Computed values

Compound & Space group & Case & Functional & Remark & Result \\
\hline
tantalum iridium arsenide (Ta$_4$Ir$_5$As$_5$) & I-4 & - & mBJ & - & hole effective mass m$_h$* harmonically averaged over directions 0.811 m_e \\
intermetallic NbCu$_4$ & I4/m & - & r2SCAN & - & density 8.985 g/cc; mean NN distance 2.474 Å; lattice parameter along the a axis 5.682 Å; c-axis length 3.974 Å; ⟨d$_{NN}$⟩ (Cu site, 12-fold coordination) 2.631 Å \\
iron silver oxide (FeAgO$_4$) & I-4 & - & PBEsol+DMFT & - & largest persistent d-electron local moment in the paramagnet 0.842 μ_B; maximum instantaneous local moment of a d shell 1.874 μ_B \\
NaKPH & P3m1 & uniaxial strain ε = +3% along [11-20] & HSE06 & - & calculated lowest direct bandgap 2.052 eV; hole effective mass m$_h$* harmonically averaged over directions 1.103 m_e; energy difference ΔE with respect to the unstrained lattice 2.263 meV per atom; tension-positive uniaxial stress 1.090 GPa \\
intermetallic Rb$_2$K$_2$SnBi$_2$ & R-3m & - & SCAN & - & density of states N(E) averaged over approximately E$_F$ ± 0.2 eV 1.018 states/eV per atom \\
niobium molybdenum rhenium selenide (Nb$_2$MoReSe$_8$) & P3m1 & -3% isotropic strain within the (0001) plane & GFN1-xTB (tight binding) & doubtful: it relaxed to a cell whose proportions differ from the given one's by over 8% & V/N 17.6 Å3/atom \\
calcium chloride & Pnma & - & r2SCAN & - & shear modulus (VRH average) 8.08 GPa; Young's modulus (Voigt–Reuss–Hill average) 20.23 GPa; isotropic Poisson ratio (VRH) 0.253; longitudinal sound velocity v$_l$ (polycrystalline) 3.410 km/s; shear sound speed (polycrystalline) 1.962 km/s; Debye temperature Θ$_D$ from the average sound velocity 210.5 K \\
indium gallium aluminum antimonide (In$_2$Ga$_3$Al$_3$Sb$_8$) & P3m1 & - & PBEsol & - & V/N 30.3 Å3/atom \\
cesium rubidium copper selenide (CsRbCu$_6$Se$_4$) & Cm & - & r2SCAN & - & average distance from the Cu site to its first coordination shell 2.654 Å \\
copper(II) sulfate & I-4 & - & AM05 & doubtful: the cells may be in different spin or electronic states, so their differences needn't come from the stated change & total magnetic moment per atom 0.16 μ_B/atom \\
Rb2TeSeS4 & P1 & +2.4% uniaxial strain along [001], other dimensions held & PBEsol & - & calculated band-gap energy 1.28 eV \\
CH$_3$Br & P2$_1$/c & - & PBEsol+D3(BJ) & - & electron band mass 1.55 m_e \\
TiAl2 & I41/amd & at 5 GPa & r2SCAN & - & calculated band-gap energy 0.00 eV \\
Ba2IrPdIn4 & Amm2 & - & PET-OMat-S (machine-learned potential) & without LO-TO splitting & maximum zone-center phonon frequency (no LO-TO splitting) 139 cm⁻¹ \\
copper peroxide & R-3m & - & r²SCAN+rVV10 & - & density of states N(E) averaged over approximately E$_F$ ± 0.2 eV 0.888 states/eV per atom; average electron speed at the Fermi level 2.275 10⁵ m/s \\
vanadium digermanide & Pnma & - & SOGGA & doubtful: it includes the strain energy of another functional's geometry & formation enthalpy -0.26 eV atom⁻¹ \\